First-principles data

transition-state theory on optB88-vdW//r2SCAN+rVV10 predicts that the reaction N-H* + Hf(MeCp)2Me(OMe) → N-Hf(MeCp)2Me* + MeOH (Hf(MeCp)2Me(OMe) = methoxo(methyl)bis(methylcyclopentadienyl)hafnium) at a full inhibitor layer of acetylacetone (enol) (bound by Hacac + NH2* → C5H7O2* + NH3; 3.4 per nm²) on amorphous Si3N4 film surface with NH2 and NH site densities of 4.3 and 4.3 nm⁻², respectively (cell footprint 1.16 nm², gas pressure set to 10 Pa) (remark: not checked against measurements; from a constrained structure, not a true saddle; its edge-sharing tetrahedra may be unusually reactive; one patch of a glass that a learned potential made; the final products' energy is unknown; the slab has a lower form; with estimated vibrations) has a lg(r_net / s⁻¹) per site, competing pathways excluded, T = 150 °C of -95.1, a lg(r_net / s⁻¹) per site, competing pathways excluded, T = 250 °C of -77.9 and a lg(r_net / s⁻¹) per site, competing pathways excluded, T = 350 °C of -66.2.
transition-state theory on ωB97M-V//r2SCAN+rVV10 predicts that the reaction O-[C3H9Si]* + AlMe3 → O-AlMe2* + [C3H9Si]Me (AlMe3 = trimethylaluminium) at a full inhibitor layer of (dimethylamino)trimethylsilane (bound by SiMe3(NMe2) + H* → SiC3H9* + C2H7N; 2.7 per nm²), less one molecule per cell, on a-Al2O3 with a surface OH coverage of 7.2 per nm² (cell footprint 1.11 nm², gas pressure set to 10 Pa) (remark: not checked against measurements; from a constrained structure, not a true saddle; one patch of a glass that a learned potential made; the slab has a lower form; with estimated vibrations) has a lg(r_net / s⁻¹) per site, competing pathways excluded, T = 150 °C of -10.5, a lg(r_net / s⁻¹) per site, competing pathways excluded, T = 250 °C of -6.0 and a lg(r_net / s⁻¹) per site, competing pathways excluded, T = 350 °C of -3.3.
transition-state theory on optB88-vdW//r2SCAN+rVV10 predicts that the reaction Hf(NMe2)4 → C8H23HfN4* + H* (by C-H scission; Hf(NMe2)4 = tetrakis(dimethylamido)hafnium) at a full inhibitor layer of iodoethane (bound by EtI → C2H5* + I*; 2.7 per nm²), less one molecule per cell, on bare Cu(111) (1.48 nm² cell, gas at 10 Pa) (remark: not checked against measurements; an unconfirmed saddle; assumes that the H is carried off; with estimated vibrations) has a lg(r_net / s⁻¹) per site, competing pathways excluded, T = 150 °C of -1.0, a lg(r_net / s⁻¹) per site, competing pathways excluded, T = 250 °C of -1.8 and a lg(r_net / s⁻¹) per site, competing pathways excluded, T = 350 °C of -2.4.
transition-state theory on ωB97M-V//r2SCAN+rVV10 predicts that the reaction PH2(tBu) → PH(tBu)* + H* (PH2(tBu) = (tert-butyl)phosphine) on a-HfO2 with a surface OH coverage of 6.7 per nm² (cell footprint 1.19 nm², gas pressure set to 10 Pa) (remark: r2SCAN+rVV10 missed its lab check on sticking probabilities; from a constrained structure, not a true saddle; one patch of a glass that a learned potential made; other bonds change too; the product can fall back, so it assumes a further step that takes 1 s; with estimated vibrations) has a lg(r_net / s⁻¹) per site, competing pathways excluded, T = 150 °C of -24.5, a lg(r_net / s⁻¹) per site, competing pathways excluded, T = 250 °C of -22.4, a lg(r_net / s⁻¹) per site, competing pathways excluded, T = 350 °C of -21.0 and a lg(r_net / s⁻¹) per site, competing pathways excluded, T = 450 °C of -20.0.